DFT results

SevenNet-l3i5 (machine-learned potential) predicts that B2 ScRu in Pm-3m, No. 221 (uniaxial strain ε = +3% along [110]) (remark: without LO-TO splitting) has a highest-frequency Γ mode without LO–TO splitting of 195 1/cm.
SCAN predicts that orthorhombic-I HfO2 in Pbca, No. 61 (remark: doubtful: it includes the strain energy of another functional's geometry) has a formation enthalpy of -3.91 eV per atom. When HfO2 (phase not stated) is measured, the formation enthalpy is -271.1 kcal/mol (298 K).